Simulation summary

According to PBE, ordered Na0.5K0.5Cl [R-3m] has a calculated density of 2.006 g cm⁻³, a mean nearest-neighbor separation of 2.969 Å, an a-axis length of 4.253 Å, a lattice constant c of 21.08 Å and an average of the 6 shortest interatomic distances from the K site of 3.133 Å. Measurements on Na0.5K0.5Cl (alloy, Fm-3m) find a density of 2.0368 g/cm³ (directly measured bulk density, includes Schottky defects).